crystal, symmetry, system, functional, remark, result
tetragonal MnNiPd6, P4/mmm, -, BLYP, -, density of states within about 0.4 eV of the Fermi level 1.276 states/eV per atom; spin polarisation near the Fermi level -25.77 %; largest spin moment on one atom 4.040 μB
cubic MoTa7, Im-3m, "neutral V_Ta defect (next to 8 Ta), 32-site supercell", PBEsol, -, density of states within about 0.4 eV of the Fermi level 1.132 states/eV per atom
trigonal Ba3Nb2O9Sn, P-3m1, -, r²SCAN, -, density of states within about 0.4 eV of the Fermi level 0.291 states/eV per atom; energy of mixing from BaSnO3 and BaNbO3 in the Pm-3m structure 42.30 meV/atom
monoclinic IrNi4Pd3Si8, Cm, "neutral V_Pd defect (next to 2 Ni, 2 Pd and 6 Si), 32-site supercell", optPBE-vdW, -, density of states within about 0.4 eV of the Fermi level 0.306 states/eV per atom
triclinic Se4SnTi, P-1, -, optB88-vdW, doubtful: the cell's symmetry or starting geometry may have kept it from a lower structure, density of states within about 0.4 eV of the Fermi level 0.357 states/eV per atom
Hf2TiNbSi8, C222, "Ta substituting for Hf, 1 in 8", PBEsol, -, density of states within about 0.4 eV of the Fermi level 0.257 states/eV per atom
monoclinic Nb2PtTe6, C2/m, "Mo_Nb defect, site fraction 1/10", r²SCAN, -, density of states within about 0.4 eV of the Fermi level 0.262 states/eV per atom
rhombohedral InPd4Sc2Y, R-3m, "La_Y defect, site fraction 1/4", HSE06, -, density of states within about 0.4 eV of the Fermi level 0.465 states/eV per atom
monoclinic Ge2Ir, C2/m, -, r2SCAN+SOC, doubtful, density of states within about 0.4 eV of the Fermi level 0.323 states/eV per atom
Pt2CuZn, R-3m, "neutral Pt vacancy, 36-atom cell", r2SCAN+SOC, -, density of states within about 0.4 eV of the Fermi level 0.459 states/eV per atom
monoclinic In9Mg2Sr3, C2/m, "neutral B_i defect, 28-site supercell", PBEsol, -, density of states within about 0.4 eV of the Fermi level 0.352 states/eV per atom
PdTe2, P-3m1, -, WC, -, density of states within about 0.4 eV of the Fermi level 0.487 states/eV per atom
orthorhombic CoGe2Ni5, Pbam, "Zn_Ge defect, site fraction 1/8", r²SCAN, -, density of states within about 0.4 eV of the Fermi level 0.590 states/eV per atom; spin polarisation near the Fermi level -39.24 %; net spin moment of the cell 7.835 μB
orthorhombic Al8Cu2IrRu, C222, "neutral V_Cu defect (next to 8 Al and 2 Ru), 36-site supercell", HLE17, -, density of states within about 0.4 eV of the Fermi level 0.389 states/eV per atom
PtAu, P4/nmm, "neutral Au-on-Pt antisite, 36-atom cell", PBEsol, -, density of states within about 0.4 eV of the Fermi level 0.813 states/eV per atom
tetragonal BaNb7O9, P4/mmm, -, PBEsol, -, density of states within about 0.4 eV of the Fermi level 0.280 states/eV per atom
L10 AuCu, P4/mmm, -, HSE06, doubtful: it relaxed to a cell whose proportions differ from the given one's by over 8%, density of states within about 0.4 eV of the Fermi level 0.214 states/eV per atom
PtPdNi4, F-43m, -, PBEsol, -, density of states within about 0.4 eV of the Fermi level 1.683 states/eV per atom; spin polarisation near the Fermi level -53.01 %; largest spin moment on one atom 0.679 μB
WMn4Ru, F-43m, -, r²SCAN, "doubtful: the average over energy may be far from the value at the Fermi level itself, and can even change the other way", density of states within about 0.4 eV of the Fermi level 1.188 states/eV per atom
cubic Co3V, Pm-3m, -, HISS, -, density of states within about 0.4 eV of the Fermi level 0.331 states/eV per atom
tetragonal Cu2NbZn3, P4/mmm, "Cd_Zn defect (14-fold site), site fraction 1/12", r²SCAN, -, density of states within about 0.4 eV of the Fermi level 0.340 states/eV per atom
monoclinic B3Nb2V2, C2/m, -, r2SCAN-L, -, density of states within about 0.4 eV of the Fermi level 0.456 states/eV per atom
W3ReS2Se6, Pm, "V substituting for W (site 2 of 3), 1 in 6", EV93, -, density of states within about 0.4 eV of the Fermi level 0.292 states/eV per atom
tetragonal Al8CoRh7, I4/mmm, dopants on nearby sites, HISS, -, density of states within about 0.4 eV of the Fermi level 0.185 states/eV per atom
triclinic CuSe2Te2, P-1, "neutral H_i defect, 30-site supercell", LDA, -, density of states within about 0.4 eV of the Fermi level 0.367 states/eV per atom
C54 titanium disilicide, -, "As_Si defect, site fraction 1/24", HSE06, -, density of states within about 0.4 eV of the Fermi level 0.270 states/eV per atom
L12 Cu3Pt, -, "Ca_Cu defect, site fraction 1/24", PBEsol, -, density of states within about 0.4 eV of the Fermi level 0.397 states/eV per atom
V2W3N5, P-6m2, "Sn substituting for V, 1 in 8", r2SCAN+D3(BJ), "doubtful: the cells may differ in a second way, such as a distortion that only some of them made, so their differences needn't come from the stated change", density of states within about 0.4 eV of the Fermi level 0.383 states/eV per atom
cubic CuNiTiZn, F-43m, "Pt_Cu defect, site fraction 1/8", PBEsol, -, density of states within about 0.4 eV of the Fermi level 0.660 states/eV per atom
tetragonal Ge3La2Rh4Si, P-4m2, -, HSE12s, -, density of states within about 0.4 eV of the Fermi level 0.467 states/eV per atom
trigonal AsHfPZr, P-3m1, "Ti_Hf defect, site fraction 1/8", PBEsol, -, density of states within about 0.4 eV of the Fermi level 0.273 states/eV per atom
rhombohedral Fe2O6SnTl, R3, -, r²SCAN, -, density of states within about 0.4 eV of the Fermi level 0.361 states/eV per atom; spin polarisation near the Fermi level -25.23 %; largest spin moment on one atom 3.913 μB